* ordered Sc$_{2}$Te$_{2.5}$S$_{0.5}$ (C2/m), p-type conduction: r2SCAN + spin-orbit coupling (remark: The undoped crystal's own electrons and holes change the coefficient by 10 μV/K or more up to 10²¹ per cm³ at 300 K, up to 10²¹ at 600 K and up to 10²¹ at 900 K, and the second set's often at heavier doping and lower temperature too. Those values, of which some even have their sign reversed, hang on the overlap, and on giving electrons and holes the same relaxation time. r2SCAN can close a real gap) Seebeck coefficient at 600 K and a carrier concentration of 1e+18 cm⁻³ 4 μV/K, Seebeck coefficient at 600 K and a carrier concentration of 1e+19 cm⁻³ 4 μV/K, Seebeck coefficient at 600 K and a carrier concentration of 1e+20 cm⁻³ 7 μV/K
* Sr$_{3}$Ge$_{2}$N$_{2}$ (P2$_{1}$/m), p-type conduction: HSE06 + spin-orbit coupling Seebeck coefficient at 600 K and a carrier concentration of 1e+18 cm⁻³ -6 μV/K, Seebeck coefficient at 600 K and a carrier concentration of 1e+19 cm⁻³ -6 μV/K
* As$_{2}$Se$_{3}$ (P$\bar{1}$), conduction electrons: HSE06 + spin-orbit coupling Seebeck coefficient at 600 K and a carrier concentration of 1e+21 cm⁻³ -64 μV/K
* Li$_{2}$Sb (P$\bar{6}$2c), conduction electrons: HSE06 + spin-orbit coupling Seebeck coefficient at 600 K and a carrier concentration of 1e+20 cm⁻³ 9 μV/K, Seebeck coefficient at 600 K and a carrier concentration of 1e+21 cm⁻³ 8 μV/K
* FeSn$_{2}$C$_{6}$N$_{6}$ (P$\bar{3}$), p-type conduction: HSE06 + spin-orbit coupling Seebeck coefficient at 600 K and a carrier concentration of 1e+18 cm⁻³ 783 μV/K, Seebeck coefficient at 600 K and a carrier concentration of 1e+19 cm⁻³ 585 μV/K, Seebeck coefficient at 600 K and a carrier concentration of 1e+20 cm⁻³ 388 μV/K, Seebeck coefficient at 600 K and a carrier concentration of 1e+21 cm⁻³ 200 μV/K
* Ge$_{3}$As$_{2}$Se$_{6}$ (R$\bar{3}$m), p-type conduction: HSE06 + spin-orbit coupling Seebeck coefficient at 600 K and a carrier concentration of 1e+21 cm⁻³ 90 μV/K
* quartz-type BAsO$_{4}$ (P3$_{1}$21), conduction electrons: r2SCAN + spin-orbit coupling Seebeck coefficient at 600 K and a carrier concentration of 1e+21 cm⁻³ -33 μV/K
* Heusler InAg$_{2}$Li (Fm$\bar{3}$m), p-type conduction: HSE06 + spin-orbit coupling Seebeck coefficient at 600 K and a carrier concentration of 1e+18 cm⁻³ 1 μV/K, Seebeck coefficient at 600 K and a carrier concentration of 1e+19 cm⁻³ 1 μV/K, Seebeck coefficient at 600 K and a carrier concentration of 1e+20 cm⁻³ 1 μV/K, Seebeck coefficient at 600 K and a carrier concentration of 1e+21 cm⁻³ 0 μV/K
* WY$_{2}$O$_{6}$ (P2$_{1}$2$_{1}$2$_{1}$), conduction electrons: r2SCAN + spin-orbit coupling (remark: The electrons are so heavy that they may hop rather than move in bands, which the calculation assumes) Seebeck coefficient at 600 K and a carrier concentration of 1e+18 cm⁻³ -716 μV/K, Seebeck coefficient at 600 K and a carrier concentration of 1e+19 cm⁻³ -518 μV/K, Seebeck coefficient at 600 K and a carrier concentration of 1e+20 cm⁻³ -320 μV/K, Seebeck coefficient at 600 K and a carrier concentration of 1e+21 cm⁻³ -124 μV/K
* 8H-SiC, p-type conduction: HSE06 + spin-orbit coupling Seebeck coefficient at 600 K and a carrier concentration of 1e+18 cm⁻³ 692 μV/K, Seebeck coefficient at 600 K and a carrier concentration of 1e+19 cm⁻³ 494 μV/K, Seebeck coefficient at 600 K and a carrier concentration of 1e+20 cm⁻³ 298 μV/K, Seebeck coefficient at 600 K and a carrier concentration of 1e+21 cm⁻³ 127 μV/K
* K$_{4}$P$_{3}$ (Cmcm), p-type conduction: r2SCAN + spin-orbit coupling (remark: The undoped crystal's own electrons and holes change the coefficient by 10 μV/K or more up to 10²¹ per cm³ at 300 K, up to 10²¹ at 600 K and up to 10²¹ at 900 K, and the second set's often at heavier doping and lower temperature too. Those values, of which some even have their sign reversed, hang on the overlap, and on giving electrons and holes the same relaxation time. r2SCAN can close a real gap. HSE06 gives these bands no gap) Seebeck coefficient at 600 K and a carrier concentration of 1e+18 cm⁻³ 3 μV/K, Seebeck coefficient at 600 K and a carrier concentration of 1e+19 cm⁻³ 3 μV/K
* tetragonal PdO (P42/mmc), electrons: HSE06 + spin-orbit coupling Seebeck coefficient at 600 K and a carrier concentration of 1e+18 cm⁻³ -629 μV/K, Seebeck coefficient at 600 K and a carrier concentration of 1e+19 cm⁻³ -433 μV/K, Seebeck coefficient at 600 K and a carrier concentration of 1e+20 cm⁻³ -240 μV/K, Seebeck coefficient at 600 K and a carrier concentration of 1e+21 cm⁻³ -80 μV/K
* Bi$_{3}$SeS$_{3}$ (P2$_{1}$/m), conduction electrons: HSE06 + spin-orbit coupling Seebeck coefficient at 600 K and a carrier concentration of 1e+19 cm⁻³ -5 μV/K, Seebeck coefficient at 600 K and a carrier concentration of 1e+21 cm⁻³ 0 μV/K
* pyroxene ZnCaGe$_{2}$O$_{6}$, p-type conduction: HSE06 + spin-orbit coupling Seebeck coefficient at 600 K and a carrier concentration of 1e+18 cm⁻³ 781 μV/K, Seebeck coefficient at 600 K and a carrier concentration of 1e+19 cm⁻³ 582 μV/K, Seebeck coefficient at 600 K and a carrier concentration of 1e+20 cm⁻³ 385 μV/K, Seebeck coefficient at 600 K and a carrier concentration of 1e+21 cm⁻³ 193 μV/K
* half-Heusler SnPtTi, p-type conduction: HSE06 + spin-orbit coupling Seebeck coefficient at 600 K and a carrier concentration of 1e+18 cm⁻³ 711 μV/K, Seebeck coefficient at 600 K and a carrier concentration of 1e+19 cm⁻³ 513 μV/K, Seebeck coefficient at 600 K and a carrier concentration of 1e+20 cm⁻³ 317 μV/K, Seebeck coefficient at 600 K and a carrier concentration of 1e+21 cm⁻³ 140 μV/K
* β-CdP$_{2}$, p-type conduction: HSE06 + spin-orbit coupling Seebeck coefficient at 600 K and a carrier concentration of 1e+18 cm⁻³ 700 μV/K, Seebeck coefficient at 600 K and a carrier concentration of 1e+19 cm⁻³ 502 μV/K, Seebeck coefficient at 600 K and a carrier concentration of 1e+20 cm⁻³ 306 μV/K, Seebeck coefficient at 600 K and a carrier concentration of 1e+21 cm⁻³ 127 μV/K
* Bi$_{2}$CaBa$_{3}$O$_{9}$ (P$\bar{3}$m1), p-type conduction: HSE06 + spin-orbit coupling Seebeck coefficient at 600 K and a carrier concentration of 1e+18 cm⁻³ 828 μV/K, Seebeck coefficient at 600 K and a carrier concentration of 1e+19 cm⁻³ 630 μV/K, Seebeck coefficient at 600 K and a carrier concentration of 1e+20 cm⁻³ 432 μV/K, Seebeck coefficient at 600 K and a carrier concentration of 1e+21 cm⁻³ 237 μV/K
* Sr2MgBiP (Cmc21), electrons: HSE06 + spin-orbit coupling Seebeck coefficient at 600 K and a carrier concentration of 1e+21 cm⁻³ -52 μV/K
* Zn2Ti3O8 (P4332), electrons: r2SCAN + spin-orbit coupling Seebeck coefficient at 600 K and a carrier concentration of 1e+21 cm⁻³ -61 μV/K
* orthorhombic Ru$_{2}$Ge$_{3}$, conduction electrons: HSE06 Seebeck coefficient at 600 K and a carrier concentration of 1e+18 cm⁻³ -732 μV/K, Seebeck coefficient at 600 K and a carrier concentration of 1e+19 cm⁻³ -538 μV/K, Seebeck coefficient at 600 K and a carrier concentration of 1e+20 cm⁻³ -341 μV/K, Seebeck coefficient at 600 K and a carrier concentration of 1e+21 cm⁻³ -157 μV/K
* Rb$_{2}$B$_{12}$H$_{12}$ (Fm$\bar{3}$), p-type conduction: HSE06 + spin-orbit coupling (remark: The holes are so heavy that they may hop rather than move in bands, which the calculation assumes) Seebeck coefficient at 600 K and a carrier concentration of 1e+18 cm⁻³ 962 μV/K, Seebeck coefficient at 600 K and a carrier concentration of 1e+19 cm⁻³ 764 μV/K, Seebeck coefficient at 600 K and a carrier concentration of 1e+20 cm⁻³ 566 μV/K, Seebeck coefficient at 600 K and a carrier concentration of 1e+21 cm⁻³ 369 μV/K
* Sb$_{3}$O$_{4}$F (P2$_{1}$/c), p-type conduction: HSE06 + spin-orbit coupling Seebeck coefficient at 600 K and a carrier concentration of 1e+18 cm⁻³ 638 μV/K, Seebeck coefficient at 600 K and a carrier concentration of 1e+19 cm⁻³ 440 μV/K, Seebeck coefficient at 600 K and a carrier concentration of 1e+20 cm⁻³ 246 μV/K, Seebeck coefficient at 600 K and a carrier concentration of 1e+21 cm⁻³ 88 μV/K
* CaSr$_{2}$Se$_{3}$ (P$\bar{3}$m1), p-type conduction: HSE06 + spin-orbit coupling Seebeck coefficient at 600 K and a carrier concentration of 1e+21 cm⁻³ 64 μV/K
* BaZnGe (P63/mmc), holes: r2SCAN + spin-orbit coupling (remark: The undoped crystal's own electrons and holes change the coefficient by 10 μV/K or more up to 10²¹ per cm³ at 300 K, up to 10²¹ at 600 K and up to 10²¹ at 900 K, and the second set's often at heavier doping and lower temperature too. Those values, of which some even have their sign reversed, hang on the overlap, and on giving electrons and holes the same relaxation time. r2SCAN can close a real gap. HSE06 gives these bands no gap) Seebeck coefficient at 600 K and a carrier concentration of 1e+18 cm⁻³ -3 μV/K, Seebeck coefficient at 600 K and a carrier concentration of 1e+19 cm⁻³ -3 μV/K, Seebeck coefficient at 600 K and a carrier concentration of 1e+20 cm⁻³ -2 μV/K